r²SCAN on r²SCAN+rVV10 geometries run on HfO2(-111) (monoclinic, hydroxylated, 2.3 terminal OH + 2.3 bridging OH + 2.3 H2O per nm²), surface Hf atom (bonded to 7 O; 2.6 Å below the surface's top heavy atom; one of 9 alike) finished: Bader charge of Hf (ground state) = 2.64 e, Bader charge of Hf (with the core hole, counting its charge) = 2.79 e, range of the initial-state Hf 4f7/2 shifts over the like atoms (highest less lowest) = 0.20 eV